Simulation summary

crystal & space group & case & method & result \\
\hline
orthorhombic Ca$_{3}$VN$_{3}$ & Cmcm, no. 63 & - & r2SCAN & density 3.20 g/cm³; energy above competing phases -38 meV/atom; cohesive energy 4.88 eV/atom \\
rhombohedral CsBiTe$_{2}$ & R$\bar{3}$m, no. 166 & - & r2SCAN+rVV10 & density 6.14 g/cm³; energy above competing phases -25 meV/atom; cohesive energy 2.83 eV/atom \\
Zr3Ge & P42/n & - & r2SCAN & density 6.81 g/cm³; energy above competing phases 8 meV/atom; cohesive energy 5.83 eV/atom; states at Fermi level 0.99 per eV per atom \\
rhombohedral Sn$_{2}$O$_{3}$ (tin sesquioxide) & R$\bar{3}$, no. 148 & - & r2SCAN & density 5.34 g/cm³; energy above competing phases 58 meV/atom; cohesive energy 4.59 eV/atom \\
tetragonal HfGa$_{2}$ & I4$_{1}$/amd, no. 141 & - & r2SCAN & density 10.24 g/cm³; energy above competing phases -6 meV/atom; cohesive energy 4.51 eV/atom; states at Fermi level 0.29 per eV per atom \\
LaAg5F8 & I-4m2 & - & r2SCAN & density 6.45 g/cm³; energy above competing phases 41 meV/atom; cohesive energy 3.88 eV/atom \\
trigonal La$_{4}$Ir$_{2}$I$_{3}$ & P$\bar{3}$m1, no. 164 & - & r2SCAN+rVV10 & density 7.36 g/cm³; energy above competing phases 39 meV/atom; cohesive energy 5.33 eV/atom; states at Fermi level 0.59 per eV per atom \\
triclinic Hf$_{7}$TaO$_{16}$ & P1, no. 1 & - & r2SCAN & density 10.55 g/cm³; energy above competing phases 54 meV/atom; cohesive energy 7.71 eV/atom \\
orthorhombic PuOsSi & Pnma, no. 62 & - & r2SCAN & density 14.34 g/cm³; energy above competing phases -10 meV/atom; cohesive energy 5.94 eV/atom; states at Fermi level 0.57 per eV per atom \\
tetragonal Nb$_{2}$Si & I4/mcm, no. 140 & - & r2SCAN & density 7.27 g/cm³; energy above competing phases 25 meV/atom; cohesive energy 6.47 eV/atom; states at Fermi level 0.60 per eV per atom \\
triclinic Ba$_{15}$VP$_{48}$ & P1, no. 1 & - & r2SCAN+rVV10 & density 3.78 g/cm³; energy above competing phases 56 meV/atom; cohesive energy 4.03 eV/atom \\
Ba24Si7O36(PO4) & I-4m2 & - & r2SCAN0 & density 5.83 g/cm³; energy above competing phases 29 meV/atom \\
Hf3Zr2N4 & C2/m & - & r2SCAN & density 10.90 g/cm³; energy above competing phases 44 meV/atom; cohesive energy 7.24 eV/atom; states at Fermi level 0.33 per eV per atom \\
ScBr & R-3m & - & r2SCAN+D4 & density 3.98 g/cm³; energy above competing phases 30 meV/atom; states at Fermi level 0.56 per eV per atom \\
tetragonal Dy$_{5}$Zn$_{3}$ & I4/mcm, no. 140 & - & r2SCAN & density 8.31 g/cm³; energy above competing phases 45 meV/atom; states at Fermi level 0.70 per eV per atom \\
tetragonal CaLaN & P4/nmm, no. 129 & - & r2SCAN & density 4.29 g/cm³; energy above competing phases 54 meV/atom; cohesive energy 4.57 eV/atom; states at Fermi level 0.45 per eV per atom \\
hexagonal Ba$_{2}$NiSi$_{3}$ & P$\bar{6}$2m, no. 189 & - & r2SCAN & density 4.73 g/cm³; energy above competing phases 2 meV/atom; cohesive energy 4.34 eV/atom; states at Fermi level 0.43 per eV per atom \\
orthorhombic La$_{5}$ScIn$_{6}$ & Immm, no. 71 & - & r2SCAN & density 6.73 g/cm³; energy above competing phases 36 meV/atom; cohesive energy 3.78 eV/atom; states at Fermi level 0.49 per eV per atom \\
tetragonal Ti$_{2}$Zn$_{2}$Al & P4/m, no. 83 & - & r2SCAN & density 5.50 g/cm³; energy above competing phases 57 meV/atom; cohesive energy 3.48 eV/atom; states at Fermi level 0.44 per eV per atom \\
monoclinic Sc$_{6}$SeS$_{5}$ & C2/m, no. 12 & - & r2SCAN+rVV10 & density 3.92 g/cm³; energy above competing phases 31 meV/atom; cohesive energy 5.70 eV/atom; states at Fermi level 0.46 per eV per atom \\
Ti3NbAl2 & P-3m1 & - & r2SCAN & density 4.85 g/cm³; energy above competing phases 1 meV/atom; cohesive energy 4.97 eV/atom; states at Fermi level 0.98 per eV per atom \\
tetragonal Ti$_{3}$Pd & P4/mmm, no. 123 & without spin polarization & r2SCAN & density 6.49 g/cm³; cohesive energy 4.76 eV/atom; states at Fermi level 1.505 per eV per atom \\
orthorhombic RbZnScS$_{3}$ & Cmcm, no. 63 & - & r2SCAN+rVV10 & density 3.49 g/cm³; energy above competing phases -7 meV/atom; cohesive energy 4.34 eV/atom \\
Ba3As2O6 & R-3m & - & r2SCAN & density 5.45 g/cm³; cohesive energy 5.06 eV/atom \\
bilayer Ruddlesden-Popper Sr$_{3}$Mo$_{2}$O$_{7}$ & - & - & PBEsol & density 5.94 g/cm³; energy above competing phases 3 meV/atom; states at Fermi level 0.39 per eV per atom \\
monoclinic Lu$_{2}$PdO$_{4}$ & P2$_{1}$/c, no. 14 & - & r2SCAN & density 9.33 g/cm³; energy above competing phases 54 meV/atom; cohesive energy 6.28 eV/atom \\
orthorhombic Fe$_{32}$Ge$_{16}$Si$_{16}$N & Immm, no. 71 & without spin polarization & r2SCAN & density 8.01 g/cm³; cohesive energy 4.39 eV/atom; states at Fermi level 0.216 per eV per atom \\
6H-BaTcO$_{3}$ & P6$_{3}$/mmc, no. 194 & - & r2SCAN+rVV10 & density 7.02 g/cm³; energy above competing phases -73 meV/atom; cohesive energy 5.97 eV/atom \\
tetragonal CaB$_{4}$ (calcium tetraboride) & P4/mbm, no. 127 & - & r2SCAN & density 2.65 g/cm³; energy above competing phases -19 meV/atom; cohesive energy 5.84 eV/atom; states at Fermi level 0.13 per eV per atom \\
orthorhombic TiPtSi & Pnma, no. 62 & - & r2SCAN & density 10.17 g/cm³; energy above competing phases -128 meV/atom; cohesive energy 6.08 eV/atom; states at Fermi level 0.14 per eV per atom \\
SrAl2Si2 & P-3m1 & - & r2SCAN & density 2.90 g/cm³; energy above competing phases -65 meV/atom; states at Fermi level 0.08 per eV per atom \\
hexagonal KPt$_{6}$TlB$_{2}$ & P6/mmm, no. 191 & - & r2SCAN+rVV10 & density 15.25 g/cm³; energy above competing phases 119 meV/atom; cohesive energy 5.45 eV/atom; states at Fermi level 0.34 per eV per atom \\